Computed values

With r2SCAN+rVV10, we obtain for an unsupported (100) nanosheet comprising 6 cationic layers of orthorhombic Pca21-HfO2 (polar axis c, with 2 × (O replaced by 2 F) on each face per 25 Å² cell) (remark: not checked against measurements) a σ_surf along the 5.01 Å cell vector (tension-positive convention) of 0.48 N/m, a surface stress perpendicular to the 5.01 Å cell edge (tensile positive) of -0.50 N/m and an unsigned shear surface stress along the cell's 5.01 Å side of 0.74 N/m.